## Cu (copper) (#225), cleavage fracture on a (100) plane decorated with Ag_Cu substitutional defects, Γ_Ag = 3.92 nm⁻² (1 per 4 primitive 2D cells), cell charge q = 0, cleaved between atomic planes spaced by 1.79 Å
RPBE on rescaled r2SCAN geometries results
remark: the same calculation in r2SCAN missed its lab check
change in relaxed cleavage energy per silver atom (energy of segregation from the crystal to the cleaved surface, negative means embrittlement): -0.57 eV
change in relaxed work of separation ΔW_sep/W_sep,0 relative to the pure crystal: -13.6 %